AgI$_{2}$Tl (#140), carriers: electrons | a model fitted to full electron-phonon transport (PBEsol, on bands fitted to HSE06's, with spin-orbit coupling) | n-type PF_max (averaged over directions, model fitted to full electron-phonon matrix elements) 3.5 μW/(cm K²)
YbHg2 (P6/mmm) | PBEsol | total magnetic moment per atom 0.00 μB/atom
ordered Mg$_{0.2}$Zn$_{0.8}$O (#82) | r2SCAN | m*$_{DOS}$,e 0.24 m_0 | density of states effective mass of holes m$_{dh}$ 4.30 m_0 | smallest principal value of the conduction-band effective mass tensor 0.25 m_0 | electron effective mass in the heaviest direction 0.25 m_0 | magnitude of the exchange splitting of the conduction band edge 0.00 eV | minimum splitting between the top two valence bands near the VBM 0.00 eV
HgBe5I12 (C2) | a fit to the RPA's screening (on r²SCAN's bands) | inverse screening length 1.11 Å⁻¹
B$_{2}$Mg$_{2}$O$_{12}$TeZr$_{2}$ (#5) | r2SCAN | formation energy -2.74 eV atom⁻¹
Ge$_{2}$Te$_{3}$ (01$\bar{1}$5) surface (#166) | r²SCAN+rVV10 | surface energy γ 0.28 J m-2
ISbTe$_{2}$Zn$_{4}$ (#121) | r2SCAN | computed minimum direct energy gap 1.68 eV
Cl$_{6}$KV (#15) | HSE06 | computed E$_{g}$ 1.77 eV
Mg$_{4}$N$_{3}$O$_{3}$Ti$_{2}$ (#164) | r2SCAN | computed E$_{g}$ 0.00 eV
Ag$_{4}$CuI$_{5}$ (#2) | r²SCAN+rVV10 | formation energy -0.24 eV atom⁻¹
As$_{2}$GaK$_{7}$ (#71) | r2SCAN | cell volume per atom 53.5 A^3/atom
AsO$_{5}$V (#62) | r²SCAN+U | formation energy -1.82 eV atom⁻¹
BeHN (#164) | HSE06 | computed E$_{g}$ 4.56 eV
B$_{2}$OSc$_{2}$ (0001) surface (#166) | r2SCAN | surface energy γ 2.22 J m-2
Ir$_{3}$Si$_{2}$ (#167) | r2SCAN | cell volume per atom 14.3 A^3/atom
Sc$_{2}$SeSi$_{2}$ (#187), spin-orbit: if heavy | r2SCAN | line resistivity at 8 nm linewidth and 300 K (square cross-section, r2SCAN with any spin-orbit coupling correction) 24.3 μΩ-cm
B$_{4}$W$_{3}$ (#65) | PBEsol | total magnetic moment per atom 0.00 μB/atom
monoclinic Cs₂TeSeS(110) surface (Cc, #9) | r²SCAN+rVV10 | surface energy γ 0.28 J m-2
AsB$_{2}$Bi (#115) | r²SCAN+rVV10 | theoretical density 7.57 g/cc | energy above the convex hull of competing phases 575 meV/atom | E$_{coh}$ 4.12 eV atom⁻¹
Sc$_{2}$SeSi (#141) | r²SCAN+rVV10 | total magnetic moment per atom 0.00 μB/atom
ordered Na$_{0.5}$Li$_{0.5}$BC (#55) | r2SCAN | total magnetic moment per atom 0.00 μB/atom
CsP$_{3}$Rb$_{4}$Sn (#14) | r²SCAN+rVV10 | G 9.1 GPa | E-modulus 23.6 GPa
GaO$_{4}$Sb (#65), temperature: 300 | Boltzmann equation in PET-MAD, on a structure that the potential relaxed and DFT didn't | average phonon thermal conductivity at 300 K from Boltzmann transport with an ML potential 30.44 W/m·K | MLIP-BTE lattice thermal conductivity κ$_{L}$ in the best-conducting direction at 300 K 42.31 W/m·K | lowest directional lattice thermal conductivity at 300 K from the Boltzmann transport equation with a machine-learning interatomic potential 17.96 W/m·K | ratio of κ$_{L}$ along the most conductive direction to that along the least conductive at 300 K (Boltzmann transport, ML interatomic potential) 2.36 | direction-averaged LTC in the isotopically pure limit at 300 K (MLP-based phonon BTE) 30.85 W/m·K | mean ratio of phonon linewidth to phonon frequency at 300 K from the Boltzmann equation with MLIP force constants 0.97 %
Al$_{2}$Ca$_{3}$O$_{12}$Sn$_{2}$Ti (#142) | HSE06 | computed E$_{g}$ 5.50 eV